First-principles data

We ran r2SCAN on a Zn atom (bonded to 4 O and 1 H; to 4 O without the defect; 2.01 Å from the defect) at interstitial H (charge -1; as H on metal; nearest metals Ga at 1.6 Å, Zn at 2.0 Å, Ga at 2.8 Å, In at 3.0 Å and Ga at 3.3 Å) in amorphous InGaZnO4 (remark: not checked against measurements; a learned potential made the glass; usually not the lowest form at this charge; includes a lasting rearrangement of the glass; without the cell's charged background, about 0.2 eV higher per unit of positive charge; with the core hole its sign may differ) and found that its initial-state Zn 1s core-level shift (CLS) from the mean Zn binding energy in the defect-free film is 0.26 eV and its Zn 1s binding energy shift in the initial-state approximation, relative to the same atom without the defect is 0.06 eV.